We ran r2SCAN+U on CuMg14CoO16 [Pmmm] and found that its mean electron mass is 4.20 electron masses.
We ran r2SCAN on Bi2InO4Cl [P4/mmm] and found that its mean electron mass is 0.29 electron masses.
When Tm4O4(BO3)Cl [P21/c] is calculated with r2SCAN, the mean electron mass is 4.40 electron masses.
When Na5VO5 [Pbcm] is calculated with r2SCAN, the mean electron mass is 12.00 electron masses.
When Cu2Mn3Sn(PO4)6 [P1] is calculated with r2SCAN+U, the mean electron mass is 6.80 electron masses.
When C10H8N4S [P3_221] is calculated with r2SCAN+rVV10, the mean electron mass is 7.60 electron masses.
We ran r2SCAN+rVV10 on C6H4Au2Cl6N2S2 [C2/c] and found that its mean electron mass is 3.40 electron masses.
We ran r2SCAN+rVV10 on alfredopetrovite (Al2(SeO3)3·6H2O) and found that its mean electron mass is 9.40 electron masses.